{"compound": "orthorhombic Hf0.5Zr0.5O2 between W(001) electrodes with 6.0 more O per nm²", "system": "Zr atom (bonded to 6 O at 2.07 to 2.19 Å and 1 F at 2.10 Å; bonded to the added F; 2.9 Å into the orthorhombic Hf0.5Zr0.5O2 from the electrode's outer plane that the polarization points towards) at interstitial F (2.5 Å into the orthorhombic Hf0.5Zr0.5O2 from the electrode's outer plane that the polarization points towards) in a stack", "method": "r2SCAN ΔSCF", "remark": "atoms' shifts narrowly missed their lab check; one small model of the interface; the stack has a lower, rebuilt form; includes a wider rearrangement of the stack; without the defect, a final state screened by an electron from the metal, up to 1 eV under the poorly screened one; a final state screened by an electron from the metal, up to 1 eV under the poorly screened one", "Zr 3d chemical shift relative to the same atom in the absence of the defect [eV]": -0.02}
{"compound": "o-phase Hf₀.₅Zr₀.₅O₂(100) on an amorphous SiO₂ layer", "system": "Zr atom (bonded to 6 O at 1.99 to 2.47 Å; 2.3 Å from the defect's centre; 1.5 Å into the orthorhombic Hf0.5Zr0.5O2 from the interface) at an O vacancy (charge +2; 0.4 Å into the orthorhombic Hf0.5Zr0.5O2 from the interface) in a stack", "method": "PBEsol ΔSCF on HSE06 geometries", "remark": "atoms' shifts narrowly missed their lab check; one small model of the interface; the alloy is an ordered stand-in", "Zr 3d binding-energy shift relative to the defect-free orthorhombic Hf₀.₅Zr₀.₅O₂ mean line [eV]": 0.78, "initial-state (ground-state) contribution to the Zr 3d CLS vs. the mean line in pristine orthorhombic Hf₀.₅Zr₀.₅O₂ [eV]": 0.73, "final-state binding-energy shift ΔE_final of Zr 3d w.r.t. the interior average of defect-free o-phase Hf₀.₅Zr₀.₅O₂ [eV]": 0.05}